Calculated properties

PBEsol+D3(BJ) gives ordered Ga$_{0.5}$Al$_{0.5}$P$_{0.75}$As$_{0.25}$ in #38 (remark: doubtful: the result may have an error that comes from the set-up or the analysis) a m$_e$* of 0.36 m0.